Simulation summary

Task: estimate the PBEsol on r2SCAN+rVV10 geometries result for a wurtzite-structured Al<sub>0.86</sub>Sc<sub>0.14</sub>N(0001) thin film with nitrogen-terminated MoN(0001) top and bottom electrodes shorted together (abrupt-interface single-domain slab with 8 cation planes, minority cations forming ordered zigzag chains, film lattice imposed in plane on NiAs-type MoN) (remark: the same calculation in r2SCAN+rVV10 missed its lab check; an electrode reconstructed; sensitive to spin; includes any change in the interface's bonding).
Answer: change in electron Schottky barrier height on polarization reversal (P away from minus toward the electrode) -0.68 eV

Task: estimate the optB88-vdW//rev-vdW-DF2 result for Al(CH<sub>3</sub>CH(CH<sub>2</sub>)CH<sub>3</sub>)F(ad) dissociation to AlF(ad) + CH<sub>3</sub>CH(CH<sub>2</sub>)CH<sub>3</sub>(ad) over Ni<sub>2</sub>Al<sub>3</sub>(10-11) with Al termination (remark: the same calculation in rev-vdW-DF2 missed its lab check).
Answer: forward barrier E<sub>a</sub>,fwd, referenced to the adsorbed reactant 0.72 eV

Q: What does G0W0@ωB97X-D3(BJ)//ωB97X-D3(BJ) give for gaseous Ru(dmpd) (name: (2,4-dimethylpentadienyl)ruthenium) (remark: not checked against measurements)?
A: The vertical ionization energy from occupied level 1 (counted from the HOMO, degenerate levels as one) is 5.7 eV, the vertical ionization energy from occupied level 2 (counted from the HOMO, degenerate levels as one) is 6.7 eV, the vertical ionization energy from occupied level 3 (counted from the HOMO, degenerate levels as one) is 7.1 eV, the vertical ionization energy from occupied level 4 (counted from the HOMO, degenerate levels as one) is 7.4 eV, the vertical ionization energy from occupied level 5 (counted from the HOMO, degenerate levels as one) is 7.7 eV and the vertical ionization energy from occupied level 6 (counted from the HOMO, degenerate levels as one) is 8.0 eV.

Task: estimate the DD-PBE0 result for O at an interstitial site in amorphous In-Zn oxide (In:Zn = 1:2 at. ratio) (E<sub>F</sub> − E<sub>CBM</sub> = 0, Δμ = 0 with respect to ½O<sub>2</sub>) (remark: a learned potential made the glass; not checked against measurements, and a related check on crystals missed).
Answer: standard deviation of the site-dependent formation energy for the charge state q = -2 0.38 eV

Task: estimate the optB88-vdW//rev-vdW-DF2 result for the reaction Si3H8* → SiH3SiH2* + SiH3* on Si-terminated MnP-type RhSi(011) (axes b < a < c) precovered with 10.1 F per nm² (surface cell area 1.58 nm²) (remark: the same calculation in rev-vdW-DF2 missed its lab check on clean surfaces' barriers; the layer has a lower arrangement that the search missed; the surface itself rearranges; counts from the reactant's rearranged layer; the top may be too high, as its layer is in a higher form than the reactant's; may include a further rebuilding of the surface; only an estimate, as no saddle converged; it binds differently on the clean surface; the clean surface's value is doubtful).
Answer: transition-state destabilization relative to the clean surface, both energies referenced to the gas (positive = less stable) 0.62 eV

Q: What does HSE06-D3(BJ)//r2SCAN+rVV10 give for the reaction In(SCH3)2* + F* + CH3SH(g) → In(SCH3)3* + HF(g) at a top In atom (originally bonded to 6 F) on InF<sub>3</sub>(01-12) surface (1.17 nm² surface cell) (remark: not checked against measurements; a state may be metastable)?
A: The energy of reaction for ligand uptake is 0.23 eV.

Q: What does transition-state theory on PBEsol give for a single Os adatom on monolayer 1T-HfS2 (remark: the same calculation in r2SCAN+rVV10 missed its lab check on barriers; assumes that the spin changes freely along the path; the prefactor is assumed, and may be tenfold off)?
A: The site-to-site jump frequency per path along the easiest direction at 25 °C is 170 s⁻¹, the site-to-site jump frequency per path along the easiest direction at 100 °C is 28000 s⁻¹, the site-to-site jump frequency per path along the easiest direction at 250 °C is 1e+07 s⁻¹ and the site-to-site jump frequency per path along the easiest direction at 400 °C is 2.9e+08 s⁻¹.

Q: What does LDA give for Mg-Zr codoped zincblende Al<sub>0.75</sub>Sc<sub>0.25</sub>N with 8.33% and 8.33% of the cations replaced, respectively (no applied stress, one SQS realization with cell contents Al<sub>28</sub>Sc<sub>12</sub>Zr<sub>4</sub>Mg<sub>4</sub>N<sub>48</sub>) (remark: not checked against measurements)?
A: The E − E<sub>wz</sub> is 118.4 meV per formula unit.

Q: What does LC-ωPBE-D3(BJ)/SMD//B3LYP-D4 give for the aqueous cleavage of the Sn-O bond of Sn(OH)3-OSn(OH)3 (a cluster model of SnO2) by water (helped by NH3) (3 further explicit waters, etchant at 1 mol/L, hydrolysis) (remark: this method missed its lab check; the metal has fewer neighbors than in many solids, so may react far more easily than its film; the metal may hold too few waters; ωB97M-V's barriers on metals are below measured ones; forms with a further bridge, which can be much lower, were left out)?
A: The ΔG‡ at 25 °C (maximum rise in G from the reactants or any prior minimum) is 48.0 kJ/mol and the log10 of the per-bond transition state theory rate in s⁻¹ at 25 °C in 1 M etchant is 4.4.

Task: estimate the B3LYP-D4/C-PCM with 12 explicit outer waters result for [Ru(C<sub>2</sub>HO<sub>4</sub>)(H<sub>2</sub>O)<sub>5</sub>]⁺(aq) (octahedral, singlet, ligand bound by 1 carboxyl O, protonated at carboxyl O; ligand, in any protonation state: oxalate).
Answer: mean ruthenium–carboxyl oxygen bond length 2.058 Å, mean ruthenium–oxygen distance for inner-sphere water ligands 2.149 Å, count of donated hydrogen bonds to outer-sphere water 9 and number of HOH···solute hydrogen bonds from the outer waters 7

Q: What does LAK on r2SCAN geometries give for an O atom (of a hydroxyl; neighbours Zn at 1.99 Å (which has 4 O), Zn at 1.99 Å (4 O), Zn at 1.99 Å (4 O); H at 1.033 Å; 1.03 Å from the defect) at interstitial H (charge +1; as a hydroxyl; nearest metals Zn at 2.4 Å, Zn at 2.4 Å, Zn at 2.5 Å, Zn at 2.5 Å and In at 3.0 Å) in non-crystalline In-Zn oxide of metal composition In:Zn = 1:3 (remark: such values missed their lab check; a learned potential made the glass; includes a lasting rearrangement of the glass; the sign means little, as η is near 1)?
A: The C_Q (e²qQ/h) of ¹⁷O is -2.60 MHz and the quadrupole asymmetry parameter η is 0.96.

Q: What does r2SCAN+rVV10 give for the band of the symmetric C-H stretch of CH3 bonded to N (2 modes per cell) at the reacting site before the step O-H* + (O)2Hf(NEtMe)2* → (O)3Hf(NEtMe)* + HNEtMe (earlier: Hf(NEtMe)4 binds at O-H and loses NEtMe as HNEtMe, then the grafted group loses NEtMe as HNEtMe to another O-H) on a-SiO<sub>2</sub> terminated by OH at an areal density of 4.1 nm⁻² (cell area 1.5 nm²) (remark: such values missed their lab check in r2SCAN+rVV10; one small patch, and a learned potential made the glass)?
A: The mean harmonic wavenumber weighted by IR intensity is 2956 cm-1, the anharmonic wavenumber estimated from a Morse potential is 2820 cm-1 and the harmonic wavenumber after deuteration (H → D) is 2123 cm-1.